Simulation summary

LiGeSe [#164] was studied in HSE06 with spin-orbit coupling, where its abs(E_node − EF) for the nearest Weyl or Dirac node (HSE06) equals 0.09 eV, its HSE06 separation of the Weyl nodes closest to the Fermi level equals 0.00 Å⁻¹, its smallest HSE06 gap on a spherical surface surrounding the Weyl or Dirac crossing closest to the Fermi energy equals 0.074 eV and its log₁₀(ne/cm⁻³) at 300 K from HSE06 equals 18.6.